DFT results

r²SCAN+rVV10 gives KH3TeO4 [Pna2_1, No. 33] a density of 3.24 g/cm³, an energy relative to competing phases of 29 meV atom⁻¹ and a cohesive energy (E_coh) of 3.70 eV atom⁻¹.
DFT-r2SCAN predicts that LiInGa [Cmcm] has a photon-energy span of the hyperbolic band of 0.00 eV, a C* (CIE L*C*h) of 2, a CIE L* of 89, a CIELAB a* of 2, a CIELAB b* of -1 and a minimum plasma energy over polarizations of 6.56 eV.